hydroxylated α-Al2O3(1-102), with 4.1 terminal OH and 4.1 bridging OH per nm², Cl atom (bonded to Al of the surface; accepting 2 H bonds from O) of reacted SiCl4 (split into Cl3Si (on O) and Cl (on Al)), coverage 0.82 per nm²
functional: HSE06 ΔSCF on r2SCAN+rVV10 geometries
remark: not checked against measurements; other products may be lower
chemical shift ΔEb of the chlorine 2p3/2 binding energy relative to chlorine bonded to silicon in SiCl4 vapour: -2.82 eV

interstitial H in the subsurface of Si-terminated PtSi(011), cell axes ordered b < a < c, 10.1 atoms/nm² of H (8 per cell), weakest-bound adatom at its most stable site with depth 2.37–4.73 Å, remaining adatoms on the surface
functional: rev-vdW-DF2
maximum displacement of a substrate atom due to all H atoms in the supercell: 0.38 Å
lattice distortion energy of the host per cell, induced by all H atoms together: 0.67 eV

beta-Si3N4 in P63/m, Ge on Si's site next to Ge on Si's site, charge -1, spin 1/2, about C1 symmetry, nucleus: N with 2 Si at 1.65 to 1.68 Å and 1 Ge at 1.91 Å, 1.91 Å from the atom with the most spin
functional: HSE06
remark: this charge is never the stable one
¹⁴N A-tensor eigenvalue of smallest magnitude: 79.5 MHz
principal component of A(¹⁴N) with the second-largest magnitude: 79.7 MHz
¹⁴N hyperfine A-tensor eigenvalue with the largest absolute value: 101 MHz
core-polarization correction to the ¹⁴N Fermi-contact hyperfine coupling: -5.59 MHz

H-terminated Si(111) (apart from the reaction site), band of the scissor of BH2 bonded to Si (one mode per cell) at the reacting site after the step BH3(g) → BH2* + H* (at two neighbouring top atoms (bare Si and bare Si)), cell area 1.2 nm²
functional: r2SCAN+rVV10
remark: the product may have lower forms
harmonic wavenumber: 1132 cm⁻¹
harmonic band position after H → D exchange: 864 cm⁻¹

gas-phase dissociative ionization e⁻ + Pt(CO)3(SMe2) → Pt(CO)3 + Me2S⁺ + 2 e⁻
functional: ωB97M-V//ωB97X-D3(BJ)
remark: not checked against measurements
0 K thermochemical limit for the reaction: 9.02 eV

Mo(110)-(2×1) with 0.5 ML of O in threefold hollow sites, surface Mo atom (bonded to 2 O and 10 Mo, and to N of the adsorbate; 1.0 Å below the adsorbate-free surface's top heavy atom) beside intact adsorbed Hf(NEtMe)4, adsorbate coverage of 0.55 per nm²
functional: PBEsol ΔSCF on r2SCAN+rVV10 geometries
remark: its lab check passed, but had no case like this; at best metastable, as a reacted form is lower
Mo 3d5/2 binding energy (referenced to the Fermi level, calibrated to one measured line): 228.28 eV
Mo 3d5/2 core-level shift with respect to the substrate line: 0.39 eV

single adatom of Ag at a step of type A (square microfacet) on Ti(0001)
functional: transition-state theory on r2SCAN+rVV10 with PBEsol's prefactor
remark: this method missed its lab check on barriers; only a scale, as the barrier is under 3 kT
terrace hopping rate per path at 25 °C: 4.7e+11 s⁻¹
terrace hopping rate per path at 100 °C: 6e+11 s⁻¹
terrace hopping rate per path at 250 °C: 7.8e+11 s⁻¹
terrace hopping rate per path at 400 °C: 9.1e+11 s⁻¹

perovskite SrTiO3/BaTiO3 (111) superlattice, 3 and 1 cation planes in turn, stress-free, space group Cm, pseudocubic axes a ≤ b ≤ c, single domain at 0 K and fixed strain
functional: r2SCAN+rVV10 with PBEsol's Born charges and ε∞
remark: this method missed its lab check; functionals disagree over twofold along one direction; the cell is polar, so this may be a frozen ferroelectric's response; omits the quantum motion that keeps real SrTiO3 non-polar
static dielectric constant along a: 220
zero-frequency dielectric constant for E ∥ b: 220